We ran r2SCAN shifted to the HSE06 gap on Ag2SO4 (I-42m, tetragonal) and found that its ordinary refractive index at 589 nm is 1.76 and its refractive index n in the crystallographic c direction at λ = 589 nm is 1.80. Experiment gives Ag2SO4 (Fddd) a refractive index of 1.758.